Simulation summary

Crystal; Symmetry; System; Functional; Remark; Result
TaV₅W₄; P4/mmm; (110)-oriented surface, 8.7 Å thin film; HSE06 hybrid DFT; -; electronic density of states near the Fermi level (within about 0.2 eV) 0.662 states/eV per atom
Ba2In; Pnma; (010) surface, 8.8 Å film; r²SCAN-L; -; electronic density of states near the Fermi level (within about 0.2 eV) 1.227 states/eV per atom
La3ZnIn2; P4/mmm; (101) surface, 10.8 Å film; r²SCAN+rVV10+SOC; -; electronic density of states near the Fermi level (within about 0.2 eV) 0.938 states/eV per atom
perovskite rubidium copper trifluoride; I4/mcm; -; r²SCAN+SOC; -; electronic density of states near the Fermi level (within about 0.2 eV) 0.260 states/eV per atom
Ag₂Cu₇Al₃; Imm2; (010)-oriented surface, 5.5 Å thin film; HISS; -; electronic density of states near the Fermi level (within about 0.2 eV) 0.302 states/eV per atom
Fe₃Pt; -; (100) thin film, slab thickness of about 7 Å; HSE06 hybrid DFT; -; "electronic density of states near the Fermi level (within about 0.2 eV) 0.246 states/eV per atom; spin polarization near the Fermi level -14.18 %; maximum local spin moment 3.415 μ_B"
Hf₄AlC₂Se; P-6m2; (11-20)-oriented surface, 8.3 Å thin film; HSE06 hybrid DFT; -; electronic density of states near the Fermi level (within about 0.2 eV) 0.379 states/eV per atom
BaRu₂O₆; Pbam; (100)-oriented surface, 12.0 Å thin film; SCAN+rVV10; -; electronic density of states near the Fermi level (within about 0.2 eV) 0.550 states/eV per atom
AgAl; P4/mmm; (100) surface, 12.8 Å film; r2SCAN meta-GGA; -; electronic density of states near the Fermi level (within about 0.2 eV) 0.304 states/eV per atom
Ti₂SiAsTe₂; P-4m2; isolated sheet, layer count 3; r²SCAN-L; -; electronic density of states near the Fermi level (within about 0.2 eV) 0.348 states/eV per atom
RuGeSi; P4/nmm; (001)-oriented surface, 21.5 Å thin film; GGA-PBEsol; -; electronic density of states near the Fermi level (within about 0.2 eV) 0.340 states/eV per atom
LaZnAl; C2/m; -; r²SCAN+SOC; -; electronic density of states near the Fermi level (within about 0.2 eV) 0.415 states/eV per atom
ScAuAg; P4/nmm; (100) surface, 3.5 Å film; optB88-vdW; -; electronic density of states near the Fermi level (within about 0.2 eV) 0.907 states/eV per atom
ZrTaSi; P4/nmm; (100)-oriented surface, 9.5 Å thin film; HSE06 hybrid DFT; -; electronic density of states near the Fermi level (within about 0.2 eV) 0.650 states/eV per atom
CaPt₂GaSi; P4/nmm; (100)-oriented surface, 8.3 Å thin film; HSE12s; -; electronic density of states near the Fermi level (within about 0.2 eV) 0.402 states/eV per atom
LuCuSi; P6₃/mmc; (11-20)-oriented surface, 8.1 Å thin film; r²SCAN+SOC; doubtful; electronic density of states near the Fermi level (within about 0.2 eV) 0.306 states/eV per atom